First-principles data

HfSi3 (Cmcm, #63)
functional: r²SCAN
bulk modulus: 129 GPa